According to hybrid DFT (HSE06), ScPd2Sb [I4/mmm] has a DOS within ~0.2 eV of EF of 0.132 states/eV per atom.

At the r2SCAN+SOC level, V4AuC2P [P-6m2] shows a DOS within ~0.2 eV of EF of 0.654 states/eV per atom.

At the hybrid DFT (HSE06) level, Ru3CuAl4 [P4/mmm] shows a DOS within ~0.2 eV of EF of 0.248 states/eV per atom.

According to DFT (r2SCAN), Y2AsTe [R-3m] has a DOS within ~0.2 eV of EF of 0.372 states/eV per atom, a mean magnitude of the group velocity on the Fermi surface of 6.199 10⁵ m/s, an unscreened plasma energy averaged over polarisation directions of 3.991 eV, a free-carrier plasma energy in the ab plane of 4.379 eV, an intraband plasma frequency ωp (E ∥ c) of 3.069 eV and a ρ × λ (directional average) of 20.58 10⁻¹⁶ Ω m².